Calculated properties

| Formula | Space group | Case | Theory | Remark | Result |
|---|---|---|---|---|---|
| Ni<sub>2</sub>Co<sub>4</sub>Fe | R3m | under biaxial strain of -1.5% in the (0001) plane | DFT (PBEsol) | - | density of states within about 0.2 eV of the Fermi level 1.113 states/eV per atom; spin polarisation near the Fermi level -53.55 %; largest spin moment on one atom 2.105 μB; energy relative to the unstrained cell 7.595 meV/atom; mean in-plane stress, positive in tension -7.895 GPa |
| BaSrAu4Sn4 | P4mm | - | TM | doubtful: the k-mesh, or the interpolation on it, may be too coarse | density of states within about 0.2 eV of the Fermi level 0.472 states/eV per atom |